DFT results

crystal & space group & system & functional & radial distance R of the 4 nearest Sb atoms from Zn [Å] & stretching force constant between zinc and each of its 4 nearest antimony atoms [eV/Å²] \\
\hline
zinc-blende GaSb & F-43m & Zn on Ga's site, charge -1 & r²SCAN & 2.62 & 4.4 \\